Computed values

compound; case; theory; remark; result
GaAs:Te (F-43m, N_Te = 3.4×10²⁰ cm⁻³, 1.56% of As sites); periodic dopants in charge state q = 0, undoped lattice parameters from r2SCAN, w/o SOC; r2SCAN meta-GGA; not checked against measurements; number of free electrons per dopant 1
As-doped Ge (Fd-3m, 3.12 at.% substitutional As, 1.4×10²¹ cm⁻³); neutral dopants in a periodic supercell, undoped r2SCAN lattice parameters, without SOC, CBM taken at L; TASK on r2SCAN geometries; not checked against measurements; number of free electrons per dopant 1
P6_3mc ZnO with a substitutional Nb_Zn concentration of 8.8×10²⁰ cm⁻³ (2.08% of Zn sites); periodic array of neutral dopants, at the undoped r2SCAN lattice, site symmetry m, no spin-orbit coupling; LAK on r2SCAN geometries; "not checked against measurements; another form is close in energy, and other methods may prefer it; one dopant per cell can't show mixed charge states"; number of free electrons per dopant 2
bulk Si (Fd-3m) containing As_Si defects at a site fraction of 1.56% (7.7×10²⁰ cm⁻³); periodic dopants in charge state q = 0, undoped lattice parameters from r2SCAN, w/o SOC; LAK on r2SCAN geometries; not checked against measurements; number of free electrons per dopant 1
P6_3mc ZnO with a substitutional Sb_Zn concentration of 5.9×10²⁰ cm⁻³ (1.39% of Zn sites); periodic dopant array, charge state q = 0, cell fixed to the undoped r2SCAN lattice, local symmetry 3m, no SOC; LAK on r2SCAN geometries; "not checked against measurements; another form is close in energy, and other methods may prefer it; one dopant per cell can't show mixed charge states"; number of free electrons per dopant 1
P6_3mc ZnO with a substitutional Hf_Zn concentration of 8.8×10²⁰ cm⁻³ (2.08% of Zn sites); periodic dopants in charge state q = 0, undoped lattice parameters from r2SCAN, w/o SOC; HSE06 on r2SCAN geometries; not checked against measurements; "number of free electrons per dopant 2; computed band gap of the undoped host 2.513 eV"
SiGe:P (F-43m, N_P = 3.7×10²⁰ cm⁻³, 1.56% of Si sites); periodically doped ordered alloy, neutral impurities, r2SCAN cell parameters from before doping, excluding SOC; TASK on r2SCAN geometries; not checked against measurements; number of free electrons per dopant 1
Ge (Fd-3m) with Bi on 1.85% of the Ge sites (8.1×10²⁰ cm⁻³); periodic array of neutral dopants, at the undoped r2SCAN lattice, no spin-orbit coupling, conduction band edge taken at L; HSE06 on r2SCAN geometries; not checked against measurements; number of free electrons per dopant 1
bulk Si (Fd-3m) containing Bi_Si defects at a site fraction of 1.85% (9.2×10²⁰ cm⁻³); periodic dopants in charge state q = 0, undoped lattice parameters from r2SCAN, w/o SOC; LAK on r2SCAN geometries; not checked against measurements; number of free electrons per dopant 1
tetragonal SnO₂ (P42/mnm) with 4.17% of the Sn atoms replaced by Nb (1.1×10²¹ cm⁻³); periodic dopants in charge state q = 0, undoped lattice parameters from r2SCAN, w/o SOC; r2SCAN meta-GGA; "not checked against measurements; one dopant per cell can't show mixed charge states; dopant states pin the Fermi level, so the carrier count is an estimate"; number of free electrons per dopant 0.29
heavily hafnium-doped ZnO (P63mc, 2.78% of the zinc replaced, 1.2×10²¹ dopant atoms/cm³); periodic dopants in charge state q = 0, undoped lattice parameters from r2SCAN, w/o SOC; LAK on r2SCAN geometries; not checked against measurements; number of free electrons per dopant 2
P-doped 4H-SiC (P6₃mc, 1.0×10²¹ cm⁻³, 2.08% of Si sites substituted); ordered array of neutral impurities on quasi-cubic (k) sites, 4 nearest-neighbor C, pure host's r2SCAN lattice, local symmetry 3m, spin-orbit coupling neglected; LAK on r2SCAN geometries; "not checked against measurements; another form is close in energy, and other methods may prefer it"; number of free electrons per dopant 1
β-Ga₂O₃ (C2/m) containing Cl_O defects at 6.3×10²⁰ cm⁻³ (1.11% of all O sites); periodic array of neutral dopants, site beside 3 Ga (1 of them tetrahedral), at the undoped r2SCAN lattice, no spin-orbit coupling; LAK on r2SCAN geometries; not checked against measurements; number of free electrons per dopant 1
Cl-doped SnO₂ (P42/mnm, 1.04% of O sites substituted, 5.7×10²⁰ cm⁻³); neutral dopants in a periodic supercell, undoped r2SCAN lattice parameters, C2v site symmetry, without SOC; r2SCAN meta-GGA; "not checked against measurements; another form is close in energy, and other methods may prefer it"; number of free electrons per dopant 1
Ge (Fd-3m) with Bi on 1.56% of the Ge sites (6.8×10²⁰ cm⁻³); periodic array of neutral dopants, at the undoped r2SCAN lattice, no spin-orbit coupling, conduction band edge taken at L; r2SCAN meta-GGA; not checked against measurements; number of free electrons per dopant 1
In2O3 (Ia-3) with Nb on 6.25% of the In sites (1.9×10²¹ cm⁻³); periodic array of neutral dopants, site beside 6 O, at the undoped r2SCAN lattice, site symmetry 2, no spin-orbit coupling; TASK on r2SCAN geometries; "not checked against measurements; another form is close in energy, and other methods may prefer it; one dopant per cell can't show mixed charge states"; number of free electrons per dopant 1
R3m InGaZnO₄ with 25% of the Ga atoms replaced by Ta (3.1×10²¹ cm⁻³); periodically doped crystal, Ga and Zn segregated by layer, neutral dopants, cell held at the pristine r2SCAN size and shape, no spin-orbit interaction; TASK on r2SCAN geometries; "not checked against measurements; one dopant per cell can't show mixed charge states"; number of free electrons per dopant 1
ZnO (P63mc) with Al on 6.25% of the Zn sites (2.6×10²¹ cm⁻³); periodic array of neutral dopants, at the undoped r2SCAN lattice, no spin-orbit coupling; TASK on r2SCAN geometries; not checked against measurements; number of free electrons per dopant 1
heavily titanium-doped ZnO (P63mc, 6.25% of the zinc replaced, 2.6×10²¹ dopant atoms/cm³); periodic dopants in charge state q = 0, undoped lattice parameters from r2SCAN, w/o SOC; HSE06 on r2SCAN geometries; "not checked against measurements; one dopant per cell can't show mixed charge states"; number of free electrons per dopant 1
bulk Ge (Fd-3m) containing P_Ge defects at a site fraction of 0.781% (3.4×10²⁰ cm⁻³); neutral dopants in a periodic supercell, undoped r2SCAN lattice parameters, without SOC, CBM taken at L; HSE06 on r2SCAN geometries; not checked against measurements; number of free electrons per dopant 1
R3m InGaZnO₄ with 25% of the In atoms replaced by Ge (3.1×10²¹ cm⁻³); periodically doped crystal, Ga and Zn segregated by layer, neutral dopants, cell held at the pristine r2SCAN size and shape, no spin-orbit interaction; HSE06 on r2SCAN geometries; not checked against measurements; "number of free electrons per dopant 1; computed band gap of the undoped host 2.996 eV"
bulk Si (Fd-3m) containing Sb_Si defects at a site fraction of 1.56% (7.7×10²⁰ cm⁻³); periodic dopants in charge state q = 0, undoped lattice parameters from r2SCAN, w/o SOC; TASK on r2SCAN geometries; not checked against measurements; number of free electrons per dopant 1
P-doped 4H-SiC (P6₃mc, 1.0×10²¹ cm⁻³, 2.08% of C sites substituted); periodically repeated neutral dopants, h site coordinated by 4 Si, r2SCAN lattice constants of the pristine host, site symmetry 3m, no SOC; LAK on r2SCAN geometries; "not checked against measurements; another form is close in energy, and other methods may prefer it"; number of free electrons per dopant 1
heavily lutetium-doped ZnO (P63mc, 6.25% of the zinc replaced, 2.6×10²¹ dopant atoms/cm³); periodic dopants in charge state q = 0, undoped lattice parameters from r2SCAN, w/o SOC; TASK on r2SCAN geometries; not checked against measurements; number of free electrons per dopant 1